First-principles data

crystal, symmetry, theory, formation energy [eV atom⁻¹]
chromium niobate, I41md, PBEsol, -2.4
AsBGaSb, R3m, PBEsol, 0.1